Calculated properties

Ni6Pt5 (P1); DFT (r2SCAN); net magnetic moment μ: 0.6 Bohr magnetons per atom
W3CrB4 (Imm2); DFT (r2SCAN); net magnetic moment μ: 0.0 Bohr magnetons per atom